First-principles data

At the DFT-r2SCAN level, Rb2LiRhF6 (R-3m) shows an electron mass (in the ab plane) of 8.2 m_e.

At the DFT-r2SCAN level, PuBaK₂O₄ (P2/m) shows an electron mass (at 10° from a) of 1.2 m_e, an electron mass (along b) of 2.5 m_e and an electron mass (at 10° from the normal to the ab plane) of 5.2 m_e.

At the r²SCAN+U level, N₂H₈NaVF₆ (C2/m) shows an electron mass (along b) of 12 m_e and an electron mass (along c) of 18 m_e.

At the r²SCAN+U+rVV10 level, MgMnIn2Br6 (P-1) shows an electron mass (at 3° from [110]) of 0.33 m_e, an electron mass (at 18° from [1−10]) of 0.46 m_e and an electron mass (at 18° from the normal to the ab plane) of 0.61 m_e.

According to DFT-r2SCAN, PdAg₂LiCl₆ (P1) has an electron mass (at 13° from [10−1]) of 1.9 m_e, an electron mass (at 16° from [1−11]) of 3.4 m_e and an electron mass (at 20° from b) of 8.1 m_e.

According to r²SCAN+rVV10, EuRaBr₄ (C2/c) has an electron mass (along c) of 0.33 m_e and an electron mass (normal to the bc plane) of 46 m_e.

According to r²SCAN+U, MnSbO₆P (Pbcn) has an electron mass (along c) of 0.42 m_e, an electron mass (along a) of 0.44 m_e and an electron mass (along b) of 0.73 m_e.

According to DFT-r2SCAN, VLiNa₂S₄ (Pmn2₁) has an electron mass (along b) of 2.0 m_e, an electron mass (along a) of 3.2 m_e and an electron mass (along c) of 3.6 m_e.

According to DFT-r2SCAN, PdFr₃H₅ (P4/mbm) has an electron mass (in the ab plane) of 0.92 m_e and an electron mass (along c) of 0.68 m_e.

At the r²SCAN+rVV10 level, AuSbSe3 (C2/m) shows an electron mass (along b) of 0.48 m_e, an electron mass (at 3° from c) of 0.58 m_e and an electron mass (at 3° from the normal to the bc plane) of 1.4 m_e.

At the DFT-r2SCAN level, CrHoO₄F (C2/m) shows an electron mass (at 8° from [10−1]) of 1.7 m_e, an electron mass (along b) of 2.5 m_e and an electron mass (at 12° from [101]) of 2.7 m_e.

According to r²SCAN+rVV10, Bi(NO3)3 (P21/c) has an electron mass (along b) of 3.2 m_e, an electron mass (at 23° from [101]) of 8.3 m_e and an electron mass (at 17° from [10−1]) of 36 m_e.

According to DFT-r2SCAN, AgF3 (Pnma) has an electron mass (along a) of 0.86 m_e, an electron mass (along b) of 0.99 m_e and an electron mass (along c) of 1.1 m_e.

At the r²SCAN+rVV10 level, CeNa₂SbSe₄ (P2/m) shows an electron mass (along b) of 0.18 m_e, an electron mass (along a) of 0.46 m_e and an electron mass (normal to the ab plane) of 0.81 m_e.

At the DFT-r2SCAN level, AgLaBaO₃ (P2₁/m) shows an electron mass (at 6° from [10−1]) of 0.91 m_e, an electron mass (along b) of 1.1 m_e and an electron mass (at 23° from [101]) of 1.9 m_e.

According to r²SCAN+U, Mn₂CaO₄ (Cmcm) has an electron mass (along a) of 0.40 m_e, an electron mass (along c) of 1.1 m_e and an electron mass (along b) of 2.1 m_e.

According to DFT-r2SCAN, Hf₂CuLi₃Se₆ (C2/m) has an electron mass (along b) of 0.37 m_e, an electron mass (at 4° from [101]) of 0.63 m_e and an electron mass (at 3° from [10−1]) of 3.3 m_e.

According to r²SCAN+rVV10, hexagonal HgO has an electron mass (in the ab plane) of 2.6 m_e and an electron mass (along c) of 0.61 m_e.

At the r²SCAN+U level, UCa₂Rb₃O₆ (C2/m) shows an electron mass (at 16° from [10−1]) of 3.9 m_e, an electron mass (at 9° from [101]) of 5.1 m_e and an electron mass (along b) of 6.3 m_e.

According to DFT-r2SCAN, SrGeTeO6 (P312) has an electron mass (in the ab plane) of 0.44 m_e and an electron mass (along c) of 0.66 m_e.

At the DFT-r2SCAN level, Ge₇Si₉ (P1) shows an electron mass (at 27° from [110]) of 0.30 m_e, an electron mass (at 10° from [1−11]) of 0.33 m_e and an electron mass (at 5° from [011]) of 0.42 m_e.

According to DFT-r2SCAN, Al₁₁NaO₁₇ (R3m) has an electron mass (in the ab plane) of 0.47 m_e and an electron mass (along c) of 0.45 m_e.

At the r²SCAN+U level, NpPdNiO₆ (P3̄1c) shows an electron mass (in the ab plane) of 3.9 m_e and an electron mass (along c) of 5.0 m_e.

According to r²SCAN+rVV10, In₄TlBr₅ (Immm) has an electron mass (along c) of 0.29 m_e, an electron mass (along b) of 0.29 m_e and an electron mass (along a) of 0.30 m_e.